First-principles data

| crystal | case | theory | remark | result |
|---|---|---|---|---|
| Co/Si-terminated CoSi2(110) with one Si atom 1.9 Å below the surface replaced by Hf | - | rev-vdW-DF2 | - | Hf z-coordinate relative to the top atoms of the clean slab (positive towards vacuum) -1.77 Å; Hf displacement from the ideal lattice site 0.10 Å; Hf–Co nearest-neighbour distance 2.40 Å; Hf–Si nearest-neighbour distance 2.73 Å; net Bader charge of Hf 1.38 e; maximum host-atom displacement 0.24 Å |
| Hf in place of one Si atom 1.6 Å below the Ni/Si-terminated NiSi(010) surface | axes b < a < c | rev-vdW-DF2 | metastable, as a structure with a displaced host atom lies lower | Hf z-coordinate relative to the top atoms of the clean slab (positive towards vacuum) -1.39 Å; Hf displacement from the ideal lattice site 0.42 Å; Hf–Ni nearest-neighbour distance 2.46 Å; Hf–Si nearest-neighbour distance 2.79 Å; net Bader charge of Hf 1.46 e; maximum host-atom displacement 0.62 Å |